Calculated properties

At the ωB97M-V//ωB97X-D3(BJ) level, the gas-phase protolysis Rh(C2H4)2Cp + CH3OH → Rh(C2H4)2(CH3O) + CpH (remark: this method missed its lab check on transition metals' reaction enthalpies) shows a ΔrH(298 K) of 167.9 kJ/mol, a Gibbs free energy change for the reaction at 100 °C and 1 bar of 162.9 kJ/mol, a Gibbs free energy change for the reaction at 200 °C and 1 bar of 161.6 kJ/mol, a Gibbs free energy change for the reaction at 300 °C and 1 bar of 160.4 kJ/mol and a Gibbs free energy change for the reaction at 400 °C and 1 bar of 159.2 kJ/mol.

At the LAK on r2SCAN geometries level, an O atom (bonded to 2 In and 1 Ga; 3.27 Å from the defect) at an O vacancy holding one H (charge -1; as H on metal; the missing O was bonded to 2 Ga and 1 Zn; nearest metals Ga at 1.6 Å, Zn at 1.6 Å, Ga at 1.9 Å, Zn at 3.6 Å and Ga at 3.8 Å) in glassy InGaZnO4 (remark: such values missed their lab check; a learned potential made the glass; metals trap two of the electrons, and in HSE06 such forms are almost never as stable as charge +1; includes a lasting rearrangement of the glass) shows an oxygen-17 quadrupolar coupling C_Q of 4.13 MHz.

According to harmonic transition-state theory on RPBE//rev-vdW-DF2, the elementary step CH2CH* + O* → CH2C* + OH* on Mo(321) has a log10(kf/s⁻¹) at 200 °C, per site at unit coverages of 1.8, a log10(kf/s⁻¹) at 300 °C, per site at unit coverages of 3.8, a log10(kf/s⁻¹) at 400 °C, per site at unit coverages of 5.2 and a log10 of the reverse reaction rate per site in s⁻¹ at unit coverages and 300 °C of 4.3.

At the LAK + Boltzmann transport with a constant relaxation time level, Y4C5 (Pbam) (r2SCAN structure, axes c < a < b) (remark: the same calculation in r2SCAN missed its lab check on Hall coefficients for a constant mean free path) shows an ordinary low-field Hall coefficient RH for B ∥ a at 295 K (negative for electrons) of -3.80 ×10⁻¹⁰ m³/C, a low-field Hall coefficient R0 for H ∥ b at T = 295 K of -3.70 ×10⁻¹⁰ m³/C, a RH (ordinary, B → 0, B ∥ c, T = 295 K, negative if electron-like) of 10.9 ×10⁻¹⁰ m³/C and an ordinary RH at 295 K (low-field limit, directional average, negative if electron-like) of 1.14 ×10⁻¹⁰ m³/C.

According to RPBE//rev-vdW-DF2, the reaction CHC* → CH* + C* on the Si-terminated tetragonal WSi2(112) surface (remark: not checked against measurements; the surface itself rearranges) has a ΔrE for separately adsorbed species of 0.52 eV.

At the HSE06 on r2SCAN+rVV10 geometries level, polar orthorhombic (Pca21) ZrO2 with Si on 3.12% of the cation sites (stress-free, one quasi-random Zr31SiO64 cell, uniform polarization reversal through the tetragonal structure) (remark: not checked against measurements; the path passes a structure below both polar states) shows a polarization switching barrier of 6.0 meV per formula unit.

At the HSE06 level, N_i in 3C-carborundum (F-43m) (3C polytype, charge 0, spin 1/2, about C2v symmetry, nucleus: Si with 1 N at 1.70 Å and 3 C at 1.85 to 1.90 Å, 2.52 Å from the atom with the most spin, mean of 2 alike) (remark: the isotropic part lacks core polarization) shows a ²⁹Si principal hyperfine coupling constant (smallest in magnitude) of -71.1 MHz, a ²⁹Si hyperfine parameter A2 (principal values ordered by magnitude) of -71.4 MHz and a silicon-29 hyperfine interaction along the principal axis of strongest coupling of -84.9 MHz.

At the scalar-relativistic CCSD(T) level, an isolated system of one neutral phosphorus atom and one neutral selenium atom (lowest electronic state found, relative to the separated-atom limit) (remark: not checked against measurements) shows a two-body interaction energy at 1 Å separation of 90.28 eV, a two-body interaction energy at 1.1 Å separation of 59.50 eV, a two-body interaction energy at 1.2 Å separation of 37.95 eV, a two-body interaction energy at 1.3 Å separation of 22.97 eV, a two-body interaction energy at 1.4 Å separation of 12.80 eV and a two-body interaction energy at 1.5 Å separation of 6.078 eV.

At the harmonic transition-state theory on RPBE//rev-vdW-DF2 level, the loss of one H atom from adsorbed CH2C(C)CHO to the Ru(10-15) surface, leaving CH2C(C)CO* and H* shows a lg(k_fwd/s⁻¹) at 200 °C of 4.8, a lg(k_fwd/s⁻¹) at 300 °C of 6.2, a lg(k_fwd/s⁻¹) at 400 °C of 7.2 and a log10 of the reverse reaction rate per site in s⁻¹ at unit coverages and 300 °C of 6.9.

According to r2SCAN on r2SCAN+rVV10 geometries, a C atom (in C5MoO5; bonded to O and Mo; one of 2 alike) of the adsorbed product of the step Mo(CO)6 → Mo(CO)5* + CO* on Pt(111) (clean surface) (adsorbed at an areal density of 0.94/nm²) (remark: the program warned about the relaxation's electronic state; the product may have lower forms) has a ground-state q_Bader(C) of 0.92 e, a final-state partial charge on C from Bader analysis, including the charge of the core hole of 0.29 e, a core-hole-induced increase in the adsorbate's Bader electron count (overestimates CT) of 0.93 and a CLS_max − CLS_min for C 1s over like atoms (initial state) of 0.31 eV.

According to PBEsol on r2SCAN+rVV10 geometries, substitutional Zr on the Ti site at the 180° domain wall lying in the (100) plane of tetragonal PbTiO3 (a, b lattice-matched to SrTiO3, defect charge 0 e, position (0.5, 0.5, 0.5) in fractions of the non-polar parent unit cell, 1 defect/65 Å² of domain wall, wall constrained to stay flat while moving) (remark: not checked against measurements) has an Ea for the wall step through the defect, easier direction of 0.227 eV, a harder-direction activation barrier for a domain-wall step across the defect of 0.228 eV, an overall barrier to wall passage through the defect, lower-barrier direction of 0.383 eV, an Ea for domain-wall motion past the defect (overall, hard direction) of 0.384 eV and an Eb of the pristine domain wall (same wall area) of 0.317 eV.

According to transition-state theory on r2SCAN+rVV10, bis(ethylcyclopentadienyl)ruthenium adsorbed on a full inhibitor layer of 1,2,4-triazole (bound by triazole + OH* → C2H2N3* + H2O; 3.4 per nm²) on amorphous SiO2 surface bearing 4.1 OH groups per nm² (surface cell area 1.45 nm², p = 10 Pa) (remark: not checked against measurements; one patch of a glass that a learned potential made; the slab has a lower form; with estimated vibrations) has a common logarithm of the fraction of sites occupied by the intact molecule at equilibrium at 250 °C, disregarding reactions of -7.6.

At the harmonic transition-state theory on rev-vdW-DF2 level, Si3H8(a) → SiH3SiH2(a) + SiH3(a) at the Si-terminated NiSi2(111) surface (remark: this method missed its lab check on barriers) shows a lg(k_fwd/s⁻¹) at 200 °C of 3.5, a lg(k_fwd/s⁻¹) at 300 °C of 5.0, a lg(k_fwd/s⁻¹) at 400 °C of 6.1, a log10 of the reverse reaction rate per site in s⁻¹ at unit coverages and 300 °C of -3.8 and a log10 of the fraction of gas-phase collisions with the surface that lead to reaction at 300 °C of -7.2.

According to scalar-relativistic r2SCAN, an isolated system of one neutral krypton atom and one neutral ruthenium atom (most stable electronic state found within the spin-unrestricted approach) has a ⟨S^2⟩ at 0.8 Å separation of 0.00, a ⟨S^2⟩ at 0.9 Å separation of 0.00, a ⟨S^2⟩ at 1 Å separation of 0.00, a ⟨S^2⟩ at 1.1 Å separation of 2.01, a ⟨S^2⟩ at 1.2 Å separation of 2.01 and a ⟨S^2⟩ at 1.3 Å separation of 2.01.

According to HSE06, wurtzite-phase Al0.75Sc0.25N in which 2.08% of the anions are replaced by carbon and 2.08% by oxygen (single-domain, fully relaxed Al36Sc12CN46O supercell, one special quasi-random structure) (remark: not checked against measurements) has an elastic stiffness coefficient c11 (Voigt notation) of 334 GPa, an elastic stiffness coefficient c12 (Voigt notation) of 152 GPa, an elastic stiffness coefficient c13 (Voigt notation) of 128 GPa, an elastic stiffness coefficient c33 (Voigt notation) of 239 GPa and an elastic stiffness coefficient c44 (Voigt notation) of 110 GPa.

According to DD-PBE0 on HSE06 geometries, the Al_Hf-V_O complex in ordered Hf0.5Zr0.5O2 (Pc) (polar orthorhombic phase, Hf and Zr in alternate (001) planes, charge 0, spin 1/2, on the O site with 2 Hf and 2 Zr at a mean 2.19 Å, about C1 symmetry, nucleus: O with 1 Al at 2.01 Å, 2 Zr at 2.19 to 2.46 Å and 1 Hf at 2.21 Å, 2.21 Å from the atom with the most spin) has a ¹⁷O hyperfine coupling (Axx + Ayy + Azz)/3 of -8.05 MHz, an electron–nuclear dipolar coupling constant T for ¹⁷O (A∥ = A_iso + 2T) of -2.15 MHz, a ¹⁷O quadrupole coupling constant of -1.24 MHz and a net spin within the atom's Voronoi cell of 0.035 electrons.